First-principles data

Calculations on KZr$_2$Se$_6$ (Immm, No. 71) with r2SCAN+rVV10 yield a minimum Se–Se interatomic distance of 2.65 Å, a nearest-neighbour Zr–Se distance of 2.73 Å and a nearest-neighbour K–Se distance of 3.36 Å.
Calculations on NaPtBr$_5$ (C2/c, No. 15) with r2SCAN+rVV10 yield a nearest-neighbour Pt–Br distance of 2.48 Å and a nearest-neighbour Na–Br distance of 2.92 Å.
With r2SCAN, we obtain for Cs$_4$UO$_2$(CO$_3$)$_3$ (C2/c, No. 15) a nearest-neighbour C–O distance of 1.25 Å, a nearest-neighbour U–O distance of 1.82 Å and a nearest-neighbour Cs–O distance of 3.04 Å.
With r2SCAN, we obtain for Ti$_2$CrRh (P4/mmm, No. 123) a nearest-neighbour Ti–Cr distance of 2.66 Å and a nearest-neighbour Ti–Rh distance of 2.66 Å.
Calculations on Bi$_3$In$_5$O$_{12}$ (Ia$\bar{3}$d, No. 230) with r2SCAN yield a nearest-neighbour In–O distance of 2.04 Å and a nearest-neighbour Bi–O distance of 2.51 Å.
Calculations on LaNiAlN (P4/nmm, No. 129) with r2SCAN yield a nearest-neighbour Al–N distance of 1.89 Å, a nearest-neighbour Ni–Al distance of 2.36 Å and a nearest-neighbour La–N distance of 2.46 Å.
With r2SCAN+rVV10, we obtain for Ba$_3$(SH)$_4$S (P$\bar{3}$m1, No. 164) a nearest-neighbour H–S distance of 1.34 Å and a nearest-neighbour Ba–S distance of 3.14 Å.
Calculations on K$_2$CePu$_2$S$_6$ (C2/m, No. 12) with r2SCAN+rVV10 yield a nearest-neighbour Pu–S distance of 2.75 Å, a nearest-neighbour Ce–S distance of 2.78 Å and a nearest-neighbour K–S distance of 3.20 Å.
With r2SCAN+rVV10, we obtain for C18H12N4 (P-1) a nearest-neighbour C–H distance of 1.08 Å, a nearest-neighbour C–N distance of 1.16 Å and a minimum C–C interatomic distance of 1.38 Å.
Calculations on LaCu2Au (Cmcm) with r2SCAN yield a minimum Cu–Cu interatomic distance of 2.45 Å, a nearest-neighbour Cu–Au distance of 2.71 Å and a nearest-neighbour La–Au distance of 3.06 Å.
Calculations on C$_4$H$_8$Cd$_3$N$_6$O$_{10}$S$_2$ (P2$_1$/c, No. 14) with r2SCAN+rVV10 yield a nearest-neighbour O–H distance of 0.98 Å, a nearest-neighbour C–H distance of 1.08 Å, a nearest-neighbour C–N distance of 1.32 Å, a nearest-neighbour O–S distance of 1.46 Å and a nearest-neighbour Cd–N distance of 2.19 Å.
Calculations on RbNp$_2$Br$_{11}$ (Ibam, No. 72) with r2SCAN+U yield a nearest-neighbour Np–Br distance of 2.62 Å and a nearest-neighbour Rb–Br distance of 3.66 Å.
Calculations on C12H20Cl2N2OPt (P-1) with r2SCAN+rVV10 yield a nearest-neighbour N–H distance of 1.02 Å, a nearest-neighbour H–C distance of 1.08 Å, a nearest-neighbour C–O distance of 1.36 Å, a minimum C–C interatomic distance of 1.39 Å, a nearest-neighbour N–Pt distance of 2.06 Å and a nearest-neighbour Pt–Cl distance of 2.31 Å.
With r2SCAN, we obtain for Fe$_5$RhIr$_6$ (Cmmm, No. 65) a nearest-neighbour Fe–Ir distance of 2.58 Å and a nearest-neighbour Rh–Ir distance of 2.66 Å.
With r2SCAN+U, we obtain for MnIn3O6 (R-3) a nearest-neighbour Mn–O distance of 1.93 Å and a nearest-neighbour In–O distance of 2.09 Å.
Calculations on ZrFe$_3$B$_2$ (P6/mmm, No. 191) with r2SCAN yield a nearest-neighbour Fe–B distance of 2.12 Å and a nearest-neighbour Zr–B distance of 2.79 Å.
Calculations on Rb$_2$YbBr$_4$ (I4/mmm, No. 139) with r2SCAN+rVV10 yield a nearest-neighbour Yb–Br distance of 2.79 Å and a nearest-neighbour Rb–Br distance of 3.33 Å.
With r2SCAN+U, we obtain for YInMo$_2$O$_8$ (P$\bar{3}$m1, No. 164) a nearest-neighbour Mo–O distance of 1.72 Å, a nearest-neighbour Y–O distance of 2.24 Å and a nearest-neighbour In–O distance of 2.92 Å.
With r2SCAN+rVV10, we obtain for Cs$_2$LiCuCl$_6$ (I4/mmm, No. 139) a nearest-neighbour Cu–Cl distance of 2.19 Å, a nearest-neighbour Li–Cl distance of 2.26 Å and a nearest-neighbour Cs–Cl distance of 3.54 Å.
Calculations on Ta$_4$W$_3$Pt (Pmmm, No. 47) with r2SCAN yield a nearest-neighbour Ta–W distance of 2.74 Å and a nearest-neighbour Ta–Pt distance of 2.80 Å.
Calculations on Ce3Al (P63/mmc) with r2SCAN yield a minimum Ce–Ce interatomic distance of 3.04 Å and a nearest-neighbour Ce–Al distance of 3.19 Å.
With r2SCAN, we obtain for Sr4CuSn8 (Pmm2) a nearest-neighbour Cu–Sn distance of 2.60 Å, a minimum Sn–Sn interatomic distance of 2.82 Å, a nearest-neighbour Sr–Cu distance of 3.39 Å and a nearest-neighbour Sr–Sn distance of 3.40 Å.
Calculations on HfZrAg$_4$ (P4/mmm, No. 123) with r2SCAN yield a minimum Ag–Ag interatomic distance of 2.86 Å, a nearest-neighbour Hf–Ag distance of 2.92 Å and a nearest-neighbour Zr–Ag distance of 2.95 Å.
Calculations on YRh$_2$Sn (P6$_3$/mmc, No. 194) with r2SCAN yield a nearest-neighbour Rh–Sn distance of 2.68 Å and a nearest-neighbour Y–Rh distance of 2.98 Å.
With r2SCAN, we obtain for Sr$_2$Pt$_3$Ga$_4$Ge (P$\bar{4}$m2, No. 115) a nearest-neighbour Pt–Ga distance of 2.51 Å, a nearest-neighbour Ga–Ge distance of 2.61 Å and a nearest-neighbour Sr–Ga distance of 3.32 Å.
With r2SCAN+rVV10, we obtain for C$_{10}$H$_9$N$_3$O$_4$ (P$\bar{1}$, No. 2) a nearest-neighbour H–O distance of 0.99 Å, a nearest-neighbour H–N distance of 1.04 Å, a nearest-neighbour C–H distance of 1.08 Å, a nearest-neighbour O–N distance of 1.24 Å, a nearest-neighbour C–N distance of 1.28 Å and a minimum C–C interatomic distance of 1.37 Å.
Calculations on BaMg2Zn6 (Immm) with r2SCAN yield a minimum Zn–Zn interatomic distance of 2.47 Å, a nearest-neighbour Mg–Zn distance of 2.80 Å and a nearest-neighbour Ba–Zn distance of 3.38 Å.
Calculations on Np(IO$_3$)$_4$ (P4$_2$/n, No. 86) with r2SCAN+rVV10 yield a nearest-neighbour I–O distance of 1.80 Å and a nearest-neighbour Np–O distance of 2.34 Å.
With r2SCAN+rVV10, we obtain for Tl6CdI2Br6 (Fm-3m) a nearest-neighbour Cd–Br distance of 2.82 Å and a nearest-neighbour Tl–I distance of 3.34 Å.
With r2SCAN+rVV10, we obtain for Rb$_2$NaTmCl$_6$ (Fm$\bar{3}$m, No. 225) a nearest-neighbour Tm–Cl distance of 2.57 Å, a nearest-neighbour Na–Cl distance of 2.66 Å and a nearest-neighbour Rb–Cl distance of 3.70 Å.
With r2SCAN, we obtain for Yb7Co4InGe12 (P4/m) a nearest-neighbour Co–Ge distance of 2.32 Å, a nearest-neighbour Yb–Ge distance of 2.93 Å and a nearest-neighbour In–Ge distance of 2.97 Å.
Calculations on VCo$_7$ (Fm$\bar{3}$m, No. 225) with r2SCAN yield a minimum Co–Co interatomic distance of 2.50 Å and a nearest-neighbour V–Co distance of 2.50 Å.